Calculated properties

(101) surface of α-cristobalite SiO₂ with 4.9 Q³ silanols per nm², reaction O-SiH2(NEt2)* + NH3 → O-SiH(NH2)(NEt2)* + H2 (co-reactant's ligand exchange; following O-H* + SiH2(NEt2)2 → O-SiH2(NEt2)* + HNEt2; the grafted Si is bonded to one O of the surface), calculated in a cell of 1.63 square nanometers by transition-state theory on HSE06-D3(BJ)//r²SCAN+rVV10 with a CCSD(T) cluster correction (remark: r2SCAN+rVV10 missed its lab check on barriers; a higher saddle may lie on the way) → common logarithm of the rate coefficient in s⁻¹ for reaction from the adsorbed state at T = 300 °C -1.9, common logarithm of the rate coefficient in s⁻¹ for reaction from the adsorbed state at T = 400 °C 0.1